{"formula": "K3MoO3F3", "sg": "R3", "xc": "r2SCAN", "formation energy from the elements [eV atom⁻¹]": -2.68}
{"formula": "TiGaF6", "sg": "R-3", "case": "point defect Co_Ti, 1 in every 4 substituted", "xc": "LDA", "electronic density of states near the Fermi level (within about 0.4 eV) [states/eV per atom]": 0.535, "degree of spin polarisation around EF [%]": 36.33, "total magnetic moment per cell [Bohr magnetons]": 4.806, "maximum atom-resolved spin moment [Bohr magnetons]": 2.573}
{"formula": "AgCuAl", "sg": "I4mm", "case": "(100) surface, 4.7 Å film", "xc": "MACE-MPA-0 (machine-learned potential)", "surface energy γ [J m-2]": 1.19}
{"formula": "Ca2ZnNSb", "sg": "P4/mmm", "case": "point defect V_N⁰, 30 atoms/cell", "xc": "PBEsol", "electronic density of states near the Fermi level (within about 0.4 eV) [states/eV per atom]": 0.160}
{"formula": "Zr3SiN", "sg": "Cmcm", "xc": "HSEsol", "electronic density of states near the Fermi level (within about 0.2 eV) [states/eV per atom]": 0.364}
{"formula": "PdTeI2", "case": "point defect S_I (2-fold site) in a sheet, 6.25% S-doped", "xc": "PBEsol", "remark": "doubtful", "work function φ [eV]": 5.76}
{"formula": "AuGeP2", "sg": "I-42d", "case": "(110)-oriented surface, film thickness 9.8 Å", "xc": "optB88-vdW", "work function φ [eV]": 5.31}
{"formula": "Sn2S3Se", "sg": "C2", "xc": "GW (G0W0@r2SCAN)", "theoretical width of the largest electronic gap close to EF [eV]": 3.044, "theoretical gap between the highest occupied and lowest unoccupied levels [eV]": 3.044}
{"formula": "Ni3Al", "sg": "Pmmn", "case": "(001) surface, 12.8 Å film", "xc": "PBEsol", "surface energy γ [J m-2]": 2.18}
{"formula": "ZrGa2Al", "sg": "I-4m2", "case": "(100)-oriented surface, film thickness 3.9 Å", "xc": "r2SCAN", "average nearest-neighbour interatomic distance [Å]": 2.658, "film thickness (nucleus to nucleus) [Å]": 2.175, "shortest interatomic distance [Å]": 2.616}
{"formula": "InSnI3", "sg": "R-3", "xc": "SCAN", "remark": "doubtful: it includes the strain energy of another functional's geometry", "formation energy from the elements [eV atom⁻¹]": -0.61}
{"formula": "LaIrSbO", "sg": "P4/nmm", "case": "(100) surface, 6.3 Å film", "xc": "LDA", "remark": "doubtful: it includes the strain energy of another functional's geometry", "surface energy γ [J m-2]": 1.30}
{"formula": "BaHfAs2O8", "sg": "C2/m", "case": "point defect N_O (site 2 of 3), 1 in every 24 substituted", "xc": "r2SCAN", "theoretical width of the largest electronic gap close to EF [eV]": 2.059, "theoretical gap between the highest occupied and lowest unoccupied levels [eV]": 1.656}
{"formula": "UBi2", "sg": "P4/nmm", "case": "(100)-oriented surface, film thickness 11.0 Å", "xc": "LDA", "remark": "not the ground state", "work function φ [eV]": 4.12}
{"formula": "TiNb12Al3", "sg": "Pmmm", "xc": "optB88-vdW", "electronic density of states near the Fermi level (within about 0.4 eV) [states/eV per atom]": 1.151}
{"formula": "ScSbSe", "case": "(110) surface slab, slab thickness of about 11 Å, indexed in the ordered cell, Sc atoms nearest the surface replaced with Y", "xc": "PBEsol", "electronic density of states near the Fermi level (within about 0.2 eV) [states/eV per atom]": 0.407}